Calculated properties

r2SCAN meta-GGA run on InGaZnO4 (amorphous, low density, 4.75 g/cm³), Zn atom (neighbours O at 1.89, 1.95, 1.99 and 2.10 Å; nearest metal In at 2.98 Å; 3.66 Å from the defect) at an O vacancy holding two H (charge +1; as two H on metals; the missing O was bonded to 2 In and 1 Ga; nearest metals Ga at 1.7 Å, In at 2.0 Å, In at 2.4 Å, Ga at 3.3 Å and Zn at 3.9 Å) (remark: a learned potential made the glass; the structure isn't a minimum in HSE06; the isotropic part lacks core polarization; this form is never the stable one in HSE06) finished: ⁶⁷Zn isotropic hf coupling = -0.6 MHz, principal ⁶⁷Zn hyperfine coupling constant of smallest magnitude = -1.4 MHz, ⁶⁷Zn hyperfine tensor eigenvalue of second-largest magnitude = 1.4 MHz, largest-magnitude principal value of the ⁶⁷Zn hyperfine tensor = -1.9 MHz